First-principles data

When the a fault with a vector of about [0.44 -0.38 0.5], which began as the Ni-rich antiphase boundary on (2 1 0) with displacement vector 1/2[1 -1 1] in CsCl-type NiAl is calculated with r²SCAN + Landauer transport (remark: this method missed its lab check on pure metals' clean boundaries; it slid to another displacement vector as it relaxed), the RA product is 0.359 fΩ m², the average electron reflection coefficient is 26.8 % and the Landauer conductance divided by cross-sectional area is 0.7446 ×10¹⁵ S/m².